Calculated properties

* TiNbZn2 (P4/mmm, No. 123), ε_[100] = -1%, uniaxial: OFR2 electronic density of states near the Fermi level (within about 0.2 eV) 0.652 states/eV per atom, average vF 3.977 10⁵ m/s, energy relative to the unstrained structure 0.661 meV atom⁻¹, uniaxial stress (tension positive) -1.153 GPa
* Ta2Si (I4/mcm, No. 140), uniaxially strained by +2.4% along [100], zero transverse strain: OFR2 electronic density of states near the Fermi level (within about 0.2 eV) 0.547 states/eV per atom, energy relative to the unstrained structure 9.292 meV atom⁻¹, uniaxial stress (tension positive) 7.998 GPa
* Au5Ag (Cmmm, No. 65): PBEsol electronic density of states near the Fermi level (within about 0.2 eV) 0.279 states/eV per atom
* In4NP3 (R3m, No. 160), (0001) plane strained biaxially by +1%: PBEsol (remark: doubtful: the average over energy may be far from the value at the Fermi level itself, and can even change the other way) electronic density of states near the Fermi level (within about 0.2 eV) 0.060 states/eV per atom